r2SCAN predicts that La2Ga [Immm] has an average net Bader charge per La atom of 0.72 e and an average net Bader charge per Ga atom of -1.43 e.
r2SCAN+rVV10 predicts that monoclinic CsGa₃I₈ [C2/m] has an average net Bader charge per Cs atom of 0.86 e, an average net Bader charge per Ga atom of 0.90 e and an average net Bader charge per I atom of -0.45 e.
r2SCAN gives tetragonal YMn₄Fe₈ [I4/mmm] an average net Bader charge per Y atom of 1.70 e, an average net Bader charge per Mn atom of -0.06 e and an average net Bader charge per Fe atom of -0.18 e.
r2SCAN+rVV10 predicts that BaSrAu [I4mm] has an average net Bader charge per Ba atom of 0.89 e, an average net Bader charge per Sr atom of 0.83 e and an average net Bader charge per Au atom of -1.72 e.
r2SCAN+rVV10 gives Cs2GeI2Br2 [I4/mmm] an average net Bader charge per Cs atom of 0.83 e, an average net Bader charge per Ge atom of 0.91 e, an average net Bader charge per I atom of -0.66 e and an average net Bader charge per Br atom of -0.63 e.
r2SCAN predicts that tetragonal Sr₂Ni₃ZnAs₄ [P4̄m2] has an average net Bader charge per Sr atom of 1.38 e, an average net Bader charge per Ni atom of -0.10 e, an average net Bader charge per Zn atom of 0.43 e and an average net Bader charge per As atom of -0.72 e.
r2SCAN+U predicts that orthorhombic AuV₂O₆ [Ibam] has an average net Bader charge per Au atom of 1.04 e, an average net Bader charge per V atom of 2.29 e and an average net Bader charge per O atom of -0.94 e.
r2SCAN gives cubic CeRhTe [F4̄3m] an average net Bader charge per Ce atom of 1.45 e, an average net Bader charge per Rh atom of -0.77 e and an average net Bader charge per Te atom of -0.68 e.